Simulation summary

According to LAK on r2SCAN geometries, an O atom (neighbours Ga at 1.86 Å (which has 4 O), Zn at 1.92 Å (4 O), In at 2.16 Å (6 O); 2.36 Å from the defect) at interstitial H (charge -1; as H on metal; nearest metals Zn at 1.6 Å, Ga at 1.8 Å, Zn at 2.9 Å, Ga at 3.0 Å and Ga at 3.3 Å) in amorphous In-Ga-Zn oxide (In:Ga:Zn = 1:1:2) (remark: such values missed their lab check; a learned potential made the glass; usually not the lowest form at this charge; includes a lasting rearrangement of the glass) has a ¹⁷O C_Q of 4.79 MHz and a quadrupolar asymmetry parameter ηQ of 0.51.
At the TASK on r2SCAN geometries level, AlAs (space group F-43m) doped with O to 1.4×10²¹ cm⁻³ (6.25% substitution of As) (periodic array of neutral dopants, at the undoped r2SCAN lattice, site symmetry 3m, no spin-orbit coupling) (remark: not checked against measurements; other states lie between the host-like edges) shows a computed dopant-induced band-gap change ΔEg between host-derived band edges of 0.137 eV.
According to rev-vdW-DF2, a bilayer of GaSe-type Ga2SeTe (Se-Ga-Ga-Te from the bottom) on ZrSe2 in AbC AccA stacking (sites lettered from the bottom, anions in capitals, strained to a common lattice) (remark: not checked against measurements; rough, as the gap is nearly or fully closed) has an out-of-plane potential difference (top minus bottom, in vacuum) of 401.8 mV, an ω_shear (rigid layers) of 14.2 cm⁻¹ and an interlayer breathing frequency ωLB in the rigid-layer model of 28.4 cm⁻¹.
According to HSE06 (partly with r2SCAN force constants) + T-matrix and Boltzmann transport, B on P's site in zinc-blende AlP (F-43m) (neutral, 2 unpaired electrons, 1e20 defects/cm³, 300 K, relaxation-time approximation) (remark: the same calculation in r2SCAN missed its lab check; leaves out scattering by the defect's spin or reorientation; rough, as its electronic state depends on the k-points; rough, as an atom is too loosely held to be harmonic) has a 50% accumulation frequency of the lattice thermal conductivity of 4.0 THz and a phonon mean free path at 50% cumulative thermal conductivity of 48 nm.
At the RPBE level, a substitutional Li impurity at the Zr site (LiZr) in cubic zirconium nitride (remark: not checked against measurements) shows an isotropic elastic dipole (positive for lattice expansion) of -4.9 eV.
According to RPBE on r2SCAN geometries, Re at an interstitial site (Reᵢ) in hexagonal titanium aluminum nitride Ti₂AlN (#194) (remark: not checked against measurements) has a heat of solution of Re from bulk rhenium of 2.69 eV.
According to r2SCAN+rVV10//rev-vdW-DF2, the reaction Al(CH3CH(CH2)CH3)(CH3O)* → Al(CH3CH(CH2)CH3)* + CH3O* on Al-terminated D023-ZrAl3(110) (remark: the same calculation in rev-vdW-DF2 missed its lab check) has a transition-state energy relative to the adsorbed reactant of 0.65 eV.
At the r2SCAN with semicore states level, a Zn atom (bonded to 5 O at 2.02 to 2.16 Å) in amorphous In-Ga-Zn-O (In:Ga:Zn = 1:4:1) (defect-free, quenched sample 7) (remark: such values missed their lab check; a learned potential made the glass) shows a ⁶⁷Zn quadrupole coupling constant (C_Q) of 23.1 MHz.
At the RPBE level, diffusion of the pair of substitutional Ag and a vacancy on Al sites along the Σ5 (310)[001] symmetric tilt grain boundary in L12 Al3Sc (remark: not checked against measurements) shows a ΔE_seg (reference: same defect in bulk Al₃Sc, negative = segregation favored) of -1.26 eV.
At the DFT-HSE06 level, a Ge monovacancy in the vicinity of the Si₀.₇₅Ge₀.₂₅(110)/SiO₂ interface with Si₀.₇₅Ge₀.₂₅ epitaxially strained to Si (2.8 Å into the Si0.75Ge0.25 from interface 1, at a site bonded to 4 Si) (remark: one site in one model; the defect moves or rebonds away from this site; its rebonding leaves an atom further out short of a bond) shows a M_tot (spin) for charge state -3 of 1 Bohr magnetons, a R_min(Si-Si) across the vacancy (charge -3) of 2.37 Å and a largest Hirshfeld-projected spin on any one atom, an Si atom, charge state -3 of 0.28 Bohr magnetons.
At the PBEsol on r2SCAN geometries level, dissolved Cr in cubic tungsten (#223) (remark: the same calculation in r2SCAN missed its lab check) shows an activation energy for interstitial diffusion at equilibrium, referenced to the most stable site of 6.11 eV.
At the r2SCAN on HSE06 geometries level, Tc on the Ga site in β-gallium oxide (C2/m, no. 12) (charge +2, spin 1, on the Ga site with 6 O at a mean 2.00 Å, about C1 symmetry, nucleus: Ga with 6 O at 1.91 to 2.16 Å, 3.14 Å from the atom with the most spin) (remark: the isotropic part lacks core polarization; in a test radical the isotropic part was over 25% off the all-electron value) shows an isotropic hf interaction constant a of ⁶⁹Ga of 53.3 MHz and a b(⁶⁹Ga) (axial hf term, A∥ = a + 2b) of 1.93 MHz.
At the r2SCAN+rVV10 level, the band of the skeletal bend at C bonded to Ni, O and Rh (mixed with the antisymmetric Ni-C stretch of C bonded to Ni, O and Rh; the lower in wavenumber of 2 such; one mode per cell) at the reacting site after the step Ni(CO)4 → Ni(CO)3* + CO* on adsorbate-free Rh(111) (1.0 nm² cell) (remark: such values missed their lab check in r2SCAN+rVV10; the product may have lower forms) shows a wave number (harmonic) of 304 cm⁻¹.
According to DFT-r2SCAN, (Be, Hf)-codoped w-GaN with Be on 8.33% and Hf on 8.33% of cation sites (stress-free, one quasi-random Ga40Be4Hf4N48 cell, lowest unconstrained path found for polarization reversal in 48 formula units) (remark: not checked against measurements) has a transition-state energy for polarization switching, relative to the initial polar state of 95.3 meV per formula unit.
At the DFT-PBEsol level, Niᵢ diffusion in theta-alumina (path: the lowest for long-range travel along one line, charge +2) (remark: not checked against measurements) shows a migration energy of 0.58 eV.
At the ωB97M-V//ωB97X-D3(BJ) level, gaseous MnCp(C2H4)(CO)2 (name: dicarbonyl(cyclopentadienyl)(ethylene)manganese) shows a Mn 3d AO contribution to the ionized MO (vertical ionization) of 82 %, a C 2p AO contribution to the ionized MO (vertical ionization) of 8 %, an O 2p AO contribution to the ionized MO (vertical ionization) of 6 % and a root-mean-square orbital radius r_rms of the electron removed by vertical ionization of 1.3 Å.